At the HSE06 level, rhombohedral Na<sub>2</sub>IrTeO<sub>6</sub> in R3, rhombohedral shows a calculated VBM–CBM gap of 1.8 eV.
According to HSE06, orthorhombic CsCdNpTe<sub>3</sub> in Cmcm, orthorhombic has a calculated VBM–CBM gap of 1.7 eV.
According to r²SCAN, orthorhombic Pd<sub>3</sub>PtSn in Pnma, orthorhombic has a calculated VBM–CBM gap of 0.0 eV.
According to r2SCAN+rVV10, tetragonal Ba<sub>2</sub>ScAg<sub>3</sub>Bi<sub>4</sub> in P-4m2, tetragonal has a calculated VBM–CBM gap of 0.0 eV.
According to HSE06, KNa2PuCl6 in R3 has a calculated VBM–CBM gap of 3.8 eV.
According to r²SCAN, tetragonal La<sub>6</sub>Ag<sub>3</sub>N<sub>2</sub> in I4/mmm, tetragonal has a calculated VBM–CBM gap of 0.0 eV.
According to r2SCAN+U, tetragonal Ba<sub>2</sub>Fe<sub>2</sub>O<sub>5</sub> in P4/mmm, tetragonal has a calculated VBM–CBM gap of 1.5 eV.
According to HSE06, monoclinic RbHg<sub>3</sub>Br<sub>7</sub> in C2/m, monoclinic has a calculated VBM–CBM gap of 2.7 eV.